WC gives Sr₂ZrRuO₆ [No. 87] a DOS within ~0.4 eV of EF of 0.291 states/eV per atom, a spin polarisation in the vicinity of the Fermi level of -60.64 % and a maximum spin magnetic moment on a single atom of 1.336 μ_B.

DFT (r2SCAN) gives cadmium at the gallium position (Cd_Ga) in GaAlNAs [No. 156] (sublattice concentration 1/9) a DOS within ~0.4 eV of EF of 0.129 states/eV per atom.

DFT-LDA gives oxygen at the phosphorus position (O_P) in TiWCP [No. 160] (sublattice concentration 1/7) a DOS within ~0.4 eV of EF of 0.461 states/eV per atom.

DFT (PBEsol) gives cadmium at the gallium position (Cd_Ga) (next to 1 P and 3 Sb) in ordered GaP₀.₅Sb₀.₅ [No. 160] (doped with 25% cadmium) a DOS within ~0.4 eV of EF of 0.175 states/eV per atom.

DFT (PBE) predicts that a substitutional lanthanum dopant (La_K) in body-centered cubic K (sublattice concentration 1/32) (remark: doubtful) has a DOS within ~0.4 eV of EF of 1.276 states/eV per atom.

DFT (PBEsol) predicts that Ni₂B [No. 140] has a DOS within ~0.4 eV of EF of 0.647 states/eV per atom.

DFT-LDA gives a substitutional tin dopant (Sn_Bi) in rhombohedral Bi [No. 166] (doped with 12.5% tin) a DOS within ~0.4 eV of EF of 0.395 states/eV per atom.

DFT (PBE) gives nitrogen at the oxygen position (N_O) (site 3 of 5) in HfWO₅ [No. 6] (+2% biaxial strain in the (100) plane (indexed on the ordered cell), 5% N doping) (remark: doubtful) a DOS within ~0.4 eV of EF of 0.212 states/eV per atom.